Calculations on Pb₃CdCs₄Br₁₂ (Im-3m) with PET-OMat-S (machine-learned potential) (remark: doubtful: the cell and its end members may not have kept one structure) yield an energy of mixing from CsPbBr3 and CsCdBr3 in the Pm-3m structure of 2.253 meV/atom.